ZrO$_{2}$ (polar orthorhombic Pca2₁) doped with Y on 6.25% of the cation sublattice and charge-balanced by vacancies on 1.56% of O sites, biaxially strained (+2%) (001) film, single Zr$_{30}$Y$_{2}$O$_{63}$ SQS, coherent polarization reversal by exchange of the polar and nonpolar spacer layers by r2SCAN+rVV10 (remark: this method missed its lab check; the path passes a structure below both polar states; real films switch at far lower fields) => theoretical intrinsic coercivity from the steepest slope of the polarization-reversal path, forward 19.7 MV/cm, intrinsic E$_{c}$ from the steepest slope of the path (backward) 19.2 MV/cm
Ga$_{0.75}$Sc$_{0.25}$N (wurtzite), Al content 8.33% of cation sites, stress-free, one Ga$_{32}$Sc$_{12}$Al$_{4}$N$_{48}$ SQS, homogeneous ferroelectric reversal along the path through the layered-hexagonal nonpolar reference by r2SCAN+rVV10 (remark: this method missed its lab check; real films switch at far lower fields) => theoretical intrinsic coercivity from the steepest slope of the polarization-reversal path, forward 25.1 MV/cm, intrinsic E$_{c}$ from the steepest slope of the path (backward) 25.2 MV/cm
wurtzite AlN, (0001) film at +1% biaxial strain, uniform polarization reversal through the layered hexagonal structure by DFT (PBEsol) (remark: the same calculation in r2SCAN+rVV10 missed its lab check; real films switch at far lower fields) => theoretical intrinsic coercivity from the steepest slope of the polarization-reversal path, forward 31.6 MV/cm, intrinsic E$_{c}$ from the steepest slope of the path (backward) 31.7 MV/cm
GaN (wurtzite), Sc content 16.7% of cation sites, (0001)-oriented film at +1% epitaxial strain, biaxial, one Ga$_{40}$Sc$_{8}$N$_{48}$ special quasirandom structure, uniform switching through the hexagonal layered (h-BN-type) phase by DFT (PBEsol) (remark: the same calculation in r2SCAN+rVV10 missed its lab check; real films switch at far lower fields) => theoretical intrinsic coercivity from the steepest slope of the polarization-reversal path, forward 29.7 MV/cm, intrinsic E$_{c}$ from the steepest slope of the path (backward) 29.9 MV/cm
AlN (wurtzite), B content 8.33% of cation sites, (0001)-oriented film at -3% epitaxial strain, biaxial, one Al$_{44}$B$_{4}$N$_{48}$ special quasirandom structure, uniform switching through the hexagonal layered (h-BN-type) phase by DFT (r2SCAN) (remark: the same calculation in r2SCAN+rVV10 missed its lab check; real films switch at far lower fields) => theoretical intrinsic coercivity from the steepest slope of the polarization-reversal path, forward 52.2 MV/cm, intrinsic E$_{c}$ from the steepest slope of the path (backward) 53.0 MV/cm
Hf$_{0.5}$Zr$_{0.5}$O$_{2}$ (polar orthorhombic, Pca2_1) co-doped with Gd on 3.12% and Sc on 3.12% of cation sites, with charge-compensating vacancies on 1.56% of the O sublattice, all stresses relaxed to zero, one SQS model Hf$_{15}$Zr$_{15}$GdScO$_{63}$, homogeneous (not domain-wall) switching with polar and spacer layers swapped by DFT (PBEsol) (remark: the same calculation in r2SCAN+rVV10 missed its lab check; another path to the same state is lower; real films switch at far lower fields) => theoretical intrinsic coercivity from the steepest slope of the polarization-reversal path, forward 15.8 MV/cm, intrinsic E$_{c}$ from the steepest slope of the path (backward) 13.0 MV/cm
Pca2_1 HfO$_{2}$:Y with 6.25% Y on the cation sublattice and 1.56% compensating plus 1.56% uncompensated V_O on the O sublattice, stress-free, single Hf$_{30}$Y$_{2}$O$_{62}$ special quasirandom structure, collective polarization reversal through the Pbcm intermediate with oxygen crossing the cation planes by DFT (r2SCAN) (remark: the same calculation in r2SCAN+rVV10 missed its lab check; real films switch at far lower fields) => theoretical intrinsic coercivity from the steepest slope of the polarization-reversal path, forward 20.1 MV/cm, intrinsic E$_{c}$ from the steepest slope of the path (backward) 18.2 MV/cm
polar orthorhombic (Pca21) HfO2 with Sr on 3.12% of the cation sites and compensating vacancies on 1.56% of the O sites, (001) film at 0% biaxial strain, one quasi-random Hf31SrO63 cell, uniform polarization reversal through the tetragonal structure by DFT-LDA (remark: the same calculation in r2SCAN+rVV10 missed its lab check; the tetragonal structure is distorted; real films switch at far lower fields) => theoretical intrinsic coercivity from the steepest slope of the polarization-reversal path, forward 16.4 MV/cm, intrinsic E$_{c}$ from the steepest slope of the path (backward) 14.2 MV/cm
Ca-Ta co-doped wurtzite AlN with 25% Ca and 12.5% Ta on the cation sites, stress-free, one Al$_{30}$Ca$_{12}$Ta$_{6}$N$_{48}$ SQS, homogeneous ferroelectric reversal along the path through the layered-hexagonal nonpolar reference by r2SCAN+rVV10 (remark: this method missed its lab check; real films switch at far lower fields) => theoretical intrinsic coercivity from the steepest slope of the polarization-reversal path, forward 19.8 MV/cm, intrinsic E$_{c}$ from the steepest slope of the path (backward) 17.4 MV/cm
ZrO$_{2}$ (polar orthorhombic Pca2₁) doped with Sr on 3.12% of the cation sublattice and charge-balanced by vacancies on 1.56% of O sites, (001) film, -1% biaxial strain, Zr$_{31}$SrO$_{63}$ SQS cell, homogeneous polarization switching via Pbcm with O crossing the cation planes by DFT (PBEsol) (remark: the same calculation in r2SCAN+rVV10 missed its lab check; real films switch at far lower fields) => theoretical intrinsic coercivity from the steepest slope of the polarization-reversal path, forward 15.5 MV/cm, intrinsic E$_{c}$ from the steepest slope of the path (backward) 15.5 MV/cm
germanium-doped Hf$_{0.5}$Zr$_{0.5}$O$_{2}$ in the polar Pca2_1 phase, Ge on 6.25% of cation sites, all stresses relaxed to zero, one SQS model Hf$_{15}$Zr$_{15}$Ge$_{2}$O$_{64}$, homogeneous (not domain-wall) switching with polar and spacer layers swapped by r2SCAN+rVV10 (remark: this method missed its lab check; another path to the same state is lower; real films switch at far lower fields) => theoretical intrinsic coercivity from the steepest slope of the polarization-reversal path, forward 10.5 MV/cm, intrinsic E$_{c}$ from the steepest slope of the path (backward) 10.9 MV/cm
wurtzite AlN with Lu on 33.3% of the cation sites, (0001) film at -3% biaxial strain, one quasi-random Al32Lu16N48 cell, uniform polarization reversal through the layered hexagonal structure by DFT (r2SCAN) (remark: the same calculation in r2SCAN+rVV10 missed its lab check; real films switch at far lower fields) => theoretical intrinsic coercivity from the steepest slope of the polarization-reversal path, forward 44.7 MV/cm, intrinsic E$_{c}$ from the steepest slope of the path (backward) 45.2 MV/cm